First-principles data

| Crystal | System | Functional | Result |
|---|---|---|---|
| 2H-MoSe2 | platinum dopant on a molybdenum site (Pt_Mo) | DD-RSH-CAM | nearest-neighbour distance dNN of Pt (neighbour: Se), charge -2 2.41 Å; displacement of Pt from the lattice site in charge state -2 0.68 Å |
| alpha-As2Se3 | interstitial platinum atom (Pt_i) | DFT-HSE06 | nearest-neighbour distance dNN of Pt (neighbour: Se), charge +2 2.45 Å; nearest-neighbour distance dNN of Pt (neighbour: Se), charge 0 2.38 Å; nearest-neighbour distance dNN of Pt (neighbour: As), charge -2 2.40 Å |